Computed values

Within r2SCAN+rVV10, the reaction N-H* + SiCl4 → N-SiCl3* + HCl (first ligand exchange) on α-cristobalite SiO$_2$(101) with NH$_2$ at an areal density of 4.9 × 10¹⁴ cm⁻² (1.63 nm² cell) (remark: the surface is metastable, as it has a lower form) is found to have a vacuum-referenced highest occupied level of the unreacted slab of -5.93 eV, an E$_{LUMO}$ of the slab vs. vacuum (before the step) of -0.50 eV, a vacuum-referenced highest occupied level of the reacted slab once any volatile product has desorbed of -6.29 eV and a lowest unoccupied orbital energy of the slab on the vacuum scale after the step, once any gaseous product has left of -0.99 eV.